compound; system; theory; remark; shortest O(adsorbate)-Zr(surface) bond length [angstrom]; H-bond distance (shortest), adsorbate O-H donor, H···O acceptor [angstrom]; largest adsorption-induced change in O-H bond length [angstrom]
adsorbed H₂O on the hydroxylated (1̄11) surface of monoclinic ZrO₂, with 4.5 bridging OH groups per nm²; coverage 0.75 × 10¹⁴ cm⁻², molecular state; r2SCAN+rVV10; a bond of the surface opens; 2.26; 1.48; 0.080